First-principles data

At the HSE06 level, the point defect In_Zr in monoclinic ZrO2 (charge +1, spin 1, about C1 symmetry, nucleus: O with 3 Zr at 2.04 to 2.22 Å, 2.84 Å from the atom with the most spin) (remark: a lower, rearranged state exists) shows a net p spin on the atom (in its PAW sphere) of 0.030 electrons.
According to r2SCAN+rVV10, a Br atom (in Br2Sn; bonded to Sn; one of 2 alike) of the adsorbed product of the step O-H* + O-SnBr3* → (O)2SnBr2* + HBr (earlier: SnBr4 binds at O-H and loses Br as HBr) on amorphous SiO2 bearing 4.1 OH groups per square nanometer (adsorbate coverage of 0.69 per nm²) (remark: one small patch, and a learned potential made the glass; the surface is metastable, as it has a lower form; the product may have lower forms) has a bond length Br-Sn of 2.43 Å and a height above the adsorbate-free surface's top heavy atom of 2.5 Å.
According to r2SCAN+rVV10 on rescaled r2SCAN geometries, one He atom captured by the Si monovacancy in Si1 Ti1 [Pnma] (remark: not checked against measurements) has a log10 of the vacancies per host atom needed to trap half of the He (100 °C) of -39.8, a log10 of the vacancies per host atom needed to trap half of the He (400 °C) of -22.1 and a log10 of the vacancies per host atom needed to trap half of the He (800 °C) of -14.0.
According to LC-ωPBE-D3(BJ)/SMD//B3LYP-D4, Ga–N bond cleavage in GaCl2(H2O)-NHGa(OH)2(H2O) (a cluster model of GaN) by OH⁻ in aqueous solution (microsolvated by 3 additional H2O, c(etchant) = 1 mol/L, bond hydrolysis) (remark: this method missed its lab check; the metal has fewer neighbors than in many solids, so may react far more easily than its film; the metal may hold too few waters; ωB97M-V's barriers on metals are below measured ones; forms with a further bridge, which can be much lower, were left out) has a Gibbs energy barrier at 25 °C (largest rise from the reactants or any minimum reached first) of 64.6 kJ/mol and a log10 of the Eyring rate per bond in s⁻¹ (25 °C, 1 mol/L of etchant) of 1.5.
According to harmonic transition-state theory on RPBE//rev-vdW-DF2, the reaction Ti(N(CH3)2)3(Cp)* → Ti(N(CH3)2)2(Cp)* + N(CH3)2* on Si-terminated C54-TiSi2(111) precovered with 17.6 Ti per nm² (1.82 nm² of surface per periodic cell) (remark: the program warned about an electronic state; an adsorbed state may be short-lived; the surface itself rearranges; may be too fast, as any rise to the separated fragments isn't counted) has a log10 of the forward rate constant in s⁻¹ (200 °C) of 5.3, a log10 of the forward rate constant in s⁻¹ (300 °C) of 6.5 and a log10 of the forward rate constant in s⁻¹ (400 °C) of 7.4.
At the HISS level, a vacancy of O next to a vacancy of O in alpha-Al2O3 [R-3c] (net spin 1 μB at charge +3 and 0 μB at charge +2) (remark: one charge is never the lowest (negative U); a lower electronic state was found; the pair isn't bound at some charges; such values missed their lab check) shows a relaxation energy (charge +3, from the geometry of charge +2) of 1.49 eV, a Huang Rhys factor (charge +3, from the geometry of charge +2) of 26, an effective phonon energy (charge +3, along the +3/+2 configuration coordinate) of 49 meV, a relaxation energy (charge +2, from the geometry of charge +3) of 1.45 eV, a Huang Rhys factor (charge +2, from the geometry of charge +3) of 24 and an effective phonon energy (charge +2, along the +3/+2 configuration coordinate) of 52 meV.
At the HSE06 on r2SCAN geometries level, a Ga atom (bonded to 4 O; 2.65 Å from the defect) at interstitial H (charge -1; as H on metal; nearest metals Ga at 1.5 Å, Ga at 2.7 Å, Ga at 2.8 Å, Ga at 3.2 Å and Zn at 3.3 Å) in low-density a-InGaZnO4 (ρ = 5.53 g/cm³) (remark: such values missed their lab check; a learned potential made the glass; usually not the lowest form at this charge; includes a lasting rearrangement of the glass) shows a quadrupole coupling C_Q of ⁷¹Ga of -22.3 MHz.
According to r2SCAN, H diffusion along the coincidence-site-lattice interface between Mo(110) and Ti-terminated TiN(111) (commensurate 14:13 interface supercell, rotated 0.8°, TiN strained 0.2%/-2.7%) (remark: this method missed its lab check; an idealized interface) has an energy of the substitutional H above the most stable state of H there of 2.61 eV and an energy of the interstitial H above the most stable state of H there of 0.00 eV.
According to rev-vdW-DF2, the step CoCl2* → CoCl* + Cl* on Cl-precovered CoSi(100) (Co/Si termination, 8.5 Cl nm⁻²) (1.17 nm² of surface per periodic cell) (remark: this method puts whole depositions too far uphill; the surface itself rearranges; the layer rearranges into a higher form than its reference, and a lower one may exist; an adsorbed state may be short-lived; the products may have a lower form, or attract) has a reaction energy (each species adsorbed separately) of 0.50 eV.
At the r2SCAN ΔSCF level, Hf on Al's site next to Hf on Al's site in wurtzite AlN [P63mc] (charge -2, atom: N with 2 Al at 1.76 to 1.83 Å and 2 Hf at 2.10 Å, 2.1 Å from the defect) (remark: such values missed their lab check) shows a core-level N 1s binding-energy shift (relative to the perfect crystal) of -2.37 eV, an initial-state part of the N 1s shift (relative to the perfect crystal) of -1.98 eV and a final-state (screening) part of the N 1s shift (relative to the perfect crystal) of -0.39 eV.
According to HSE06, the B_Si–Ge_Si pair in β-Si3N4 (charge 0, spin 1/2, about Cs symmetry, nucleus: Si with 4 N at 1.73 to 1.76 Å, 3.22 Å from the atom with the most spin, mean of 2 alike) (remark: the isotropic part lacks core polarization) has an isotropic ²⁹Si hyperfine coupling a of 4.48 MHz and an axial ²⁹Si hyperfine coupling b (A∥ = a + 2b) of -0.56 MHz.
At the r2SCAN level, dissolved Fe in Ta [Im-3m] (remark: this method missed its lab check on differences between solutes) shows an equilibrium activation energy of diffusion by vacancies, from its most stable site of 4.13 eV.
According to binary-encounter-Bethe (BEB) theory on G0W0 levels//ωB97X-D3(BJ), gaseous MoCl5(NH2) (name: amidopentachloromolybdenum) (remark: not checked against measurements) has an electron-impact ionization rate coefficient (Maxwellian electrons, kT = 2 eV) of 5.7e-16 m³/s, an electron-impact ionization rate coefficient (Maxwellian electrons, kT = 3 eV) of 5.2e-15 m³/s, an electron-impact ionization rate coefficient (Maxwellian electrons, kT = 5 eV) of 3.6e-14 m³/s and an electron-impact ionization rate coefficient (Maxwellian electrons, kT = 10 eV) of 1.8e-13 m³/s.
According to r2SCAN on r2SCAN+rVV10 geometries, a surface F atom (bonded to 3 Hf; 3.6 Å below the adsorbate-free surface's top heavy atom; one of 2 alike) beside intact adsorbed NMe3 on fluorinated (-111) face of monoclinic-phase HfO2 carrying 18.3 fluorine atoms per square nanometer (adsorbate coverage of 0.76 per nm²) (remark: the surface is metastable, as it has a lower form; a bond of the surface opens) has a Bader charge of F (ground state) of -0.78 e, a Bader charge of F (with the core hole, counting its charge) of -0.06 e and a range of the initial-state F 1s shifts over the like atoms (highest less lowest) of 0.28 eV.
At the binary-encounter-Bethe (BEB) theory on G0W0 levels//ωB97X-D3(BJ) level, gaseous HfClBr3 (name: tribromochlorohafnium) (remark: not checked against measurements) shows a total electron-impact ionization cross section at 12 eV of 0.344 Å², a total electron-impact ionization cross section at 15 eV of 3.67 Å², a total electron-impact ionization cross section at 20 eV of 8.93 Å², a total electron-impact ionization cross section at 30 eV of 15.1 Å², a total electron-impact ionization cross section at 50 eV of 19.3 Å² and a total electron-impact ionization cross section at 70 eV of 19.7 Å².
According to r2SCAN, GaSb (space group F-43m) doped with S to 1.1×10²¹ cm⁻³ (6.25% substitution of Sb) (neutral dopant repeated periodically, cell clamped at the dopant-free r2SCAN+rVV10 lattice, SO coupling ignored) (remark: not checked against measurements) has an energy of the conduction valley at L relative to the band edge (undoped host) of 0.195 eV, a change on doping in the energy of the conduction valley at L relative to the band edge of 0.304 eV, an energy of the conduction valley at 0.81 of the way from Γ to X relative to the band edge (undoped host) of 0.559 eV and a change on doping in the energy of the conduction valley at 0.81 of the way from Γ to X relative to the band edge of 0.314 eV.
According to PBEsol on HSE06 geometries, the Be_Ga–F_O pair in β-Ga2O3 (charge +1, spin 1/2, on the Ga site with 4 O at a mean 1.84 Å and the O site with 3 Ga at a mean 1.91 Å, about C1 symmetry, nucleus: O with 3 Ga at 1.87 to 1.99 Å, 2.43 Å from the atom with the most spin) has an isotropic ¹⁷O hyperfine coupling a of -30.5 MHz, an axial ¹⁷O hyperfine coupling b (A∥ = a + 2b) of -40.0 MHz, a quadrupole coupling eQVzz/h of ¹⁷O of 1.03 MHz and a net spin on the atom (in its Voronoi cell) of 0.251 electrons.
At the PBEsol level, a SnS-type SnSiSeTe monolayer with Si and Se on top and Sn and Te on the bottom (relaxed from a polar initial structure) (remark: not checked against measurements; another form is lower than the polar one) shows a lattice constant along the armchair axis of 4.629 Å, a lattice constant along the zigzag axis of 4.072 Å, a thickness between its outer atomic planes of 2.72 Å, a polar displacement of the metals along the armchair axis of 0.444 Å and an electrostatic potential step (vacuum above minus below) of -0.657 V.
At the r2SCAN+rVV10//rev-vdW-DF2 level, c-C(CH3)CH2CH2CH2CH2 adsorbed on HfSi(210) with Si termination (cell axes b < c < a) (remark: the same calculation in rev-vdW-DF2 missed its lab check) shows a formation energy (against CH4(g) and H2(g)) of 4.66 eV.
At the r2SCAN level, an In atom (bonded to 5 O; 3.00 Å from the defect) at an O vacancy (charge 0; the missing O was bonded to 1 In and 2 Ga; nearest metals Ga at 1.1 Å, Ga at 1.7 Å, In at 2.6 Å, In at 3.0 Å and Zn at 3.3 Å) in amorphous In-Ga-Zn oxide (In:Ga:Zn = 2:1:1) (remark: such values missed their lab check, which had only other elements; a learned potential made the glass) shows a quadrupole coupling C_Q of ¹¹⁵In of -188 MHz and a field-gradient asymmetry η of 0.72.
According to harmonic transition-state theory on optB88-vdW//rev-vdW-DF2, CH3OH* → CH2OH* + H* on Ru(0001) precovered with 5.9 Cl/nm² (1.02 nm² of surface per periodic cell) (remark: the same calculation in rev-vdW-DF2 missed its lab check on clean surfaces' barriers; any barrier to entering the layer is left out) has a log10 of the reaction probability per collision from the gas (300 °C, if the layer doesn't block it) of -3.6.
According to LC-ωPBE-D3(BJ)/SMD//B3LYP-D4, the NH3-aided aqueous reaction of water with the SiGe model cluster SiH(OH)2-GeH3 that breaks the Si–Ge bond (microsolvated by 3 extra waters, 1 mol/L etchant, associative route) (remark: this method missed its lab check; the change with temperature is unreliable; ωB97M-V's barriers for Ge and SiGe are far above those from measured etch rates) has a log10 of the Eyring rate per bond in s⁻¹ (80 °C, 1 mol/L of etchant) of 3.6.
At the r2SCAN+rVV10 on rescaled rev-vdW-DF2 geometries level, a layer of atomic H on the Mo(100) surface (10.1 H atoms/nm²) (remark: the same calculation in rev-vdW-DF2 missed its lab check on pure metals) shows a mean adsorption energy per H atom (H taken from gaseous ½ H2, negative if exothermic) of -0.68 eV.
At the HSE06 level, the Se_Si–Se_Si pair in diamond cubic Si (lowest formation energy configuration for each q) shows a relaxation volume (charge +2, Fermi level at the valence band top) of 11.8 Å³, a relaxation volume (charge +2, Fermi level at the conduction band bottom) of 6.1 Å³, a slope of the formation energy with tensile biaxial strain in the (001) plane (charge +2, Fermi level at the valence band top) of -91 meV/%, a slope of the formation energy with tensile strain under uniaxial stress along [110] (charge +2, Fermi level at the valence band top, minimum over orientations) of -102 meV/% and a slope of the formation energy with tensile strain under uniaxial stress along [110] (charge +2, Fermi level at the valence band top, maximum over orientations) of 17 meV/%.
According to r2SCAN with semicore states, an O atom (bonded to 2 In and 1 Ga at 1.81 to 2.12 Å) in non-crystalline In-Ga oxide of metal composition In:Ga = 2:1 (pristine, quenched model 3) (remark: such values missed their lab check; a learned potential made the glass) has a quadrupole coupling C_Q of ¹⁷O of 5.36 MHz.
According to PBEsol, an individual Al adatom at the Rh(111) B-step with triangular microfacets (remark: the same calculation in r2SCAN+rVV10 missed its lab check on barriers) has a hopping barrier on the upper terrace of 0.192 eV, a hopping barrier along the step's foot of 0.329 eV, a barrier for descending the step by a hop, from its upper edge of 0.594 eV, a Ehrlich-Schwoebel barrier by a hop (descent saddle less terrace saddle) of 0.473 eV, a barrier for descending the step by exchange, from its upper edge of 0.410 eV and a Ehrlich-Schwoebel barrier by exchange (descent saddle less terrace saddle) of 0.289 eV.
At the r2SCAN + harmonic transition-state theory level, near-interface trivalent silicon (two N back bonds, one O back bond), Si4O5N2 on Si(001) (1.9 Å into the amorphous Si4O5N2 from interface 1, total charge 0, reaction: Si-F + H2O → Si-OH + HF) (remark: one path at one site in one model; only H's modes are counted, with one too many at the saddle; no tunnelling; not checked against measurements) shows a kinetic isotope effect on the forward rate, hydrogen over deuterium (at 125 °C) of 2.2, a kinetic isotope effect on the forward rate, hydrogen over deuterium (at 400 °C) of 1.6, a kinetic isotope effect on the reverse rate, hydrogen over deuterium (at 125 °C) of 1.8 and a kinetic isotope effect on the reverse rate, hydrogen over deuterium (at 400 °C) of 1.4.
According to HSE06 (relaxed in HSE06), interstitial hydrogen in amorphous indium tin oxide (In:Sn = 5:1) (Fermi energy at E_C, chemical potential set by ½H2) (remark: a learned potential made the glass; not checked against measurements) has a standard deviation over sites of the formation energy (charge +1) of 0.22 eV and a standard deviation over sites of the formation energy (charge -1, counting only the hydride at -1) of 0.42 eV.
At the transition-state theory on RPBE//r2SCAN+rVV10 level, the reaction NMe2* + H* → HNMe2 (ligand's removal by adsorbed hydrogen; following HNMe2 → NMe2* + H*) on Pt(111) surface, no adsorbates or surface termination groups (cell cross-section 1.07 nm² parallel to the surface) (remark: not checked against measurements; its electronic state is in doubt) shows a log10 of the rate constant of crossing the barrier in s⁻¹ (100 °C) of 9.0, a log10 of the rate constant of crossing the barrier in s⁻¹ (200 °C) of 10.0, a log10 of the rate constant of crossing the barrier in s⁻¹ (300 °C) of 10.7 and a log10 of the rate constant of crossing the barrier in s⁻¹ (400 °C) of 11.1.
At the ωB97X-D3(BJ) level, the gas-phase oxidative addition of HI to Ir(CH2CHCH2)(CO)3 to form IrH(CH2CHCH2)I(CO)3 (remark: the path may end in a higher isomer of the product) shows a I-H distance (broken bond, in the product) of 4.31 Å, a I-H Mayer bond order (broken bond, in the product) of 0.11, a Ir-I distance (new bond in the product) of 2.72 Å, a Ir-I Mayer bond order (new bond in the product) of 0.61, a Ir-H distance (new bond in the product) of 1.60 Å and a Ir-H Mayer bond order (new bond in the product) of 0.77.
According to RPBE//r2SCAN+rVV10, the reaction SiH3Cl(g) → SiH3* + Cl* (dissociative adsorption; SiH3 goes to the Ge rest atom and Cl to the Ge adatom) at an adatom and the nearest rest atom (bare Ge and bare Ge) on clean Ge(111)-2×2 adatom surface (cell cross-section 1.66 nm² parallel to the surface) (remark: not checked against measurements) has an adsorption energy before reaction (negative if bound) of 0.19 eV and a reaction energy (from the separated reactants to the product) of -0.39 eV.
According to LAK ΔSCF on r2SCAN geometries, an O atom (neighbours Zn at 1.92 Å (which has 4 O), Zn at 1.95 Å (4 O), Zn at 2.05 Å (3 O), Zn at 2.05 Å (4 O); 3.59 Å from the defect) at an O vacancy holding one H (charge -1; as H on metal; the missing O was bonded to 4 Zn; nearest metals Zn at 1.9 Å, Zn at 2.0 Å, Zn at 2.1 Å, Zn at 2.2 Å and Zn at 3.4 Å) in non-crystalline Ga-Zn oxide of metal composition Ga:Zn = 1:5 (remark: not checked against measurements; a learned potential made the glass; it may ionize in a larger cell; metals trap two of the electrons, and in HSE06 such forms are almost never as stable as charge +1; without the cell's charged background, about 0.2 eV higher per unit of positive charge) has a core-level O 1s binding-energy shift (relative to its element's mean in the defect-free film) of -0.50 eV.